First-principles data

We ran HSE06 on Ga-site Sn with added H close to the a-HfO2/a-InGa3Zn2O8 interface (d_int = 1.2 Å (in a-InGa3Zn2O8, from interface #1)) (remark: one site in one model; this method missed its lab check) and found that its isotropic Sn-119 hyperfine coupling of the atom with the most spin (charge state +1) is -14548.3 MHz.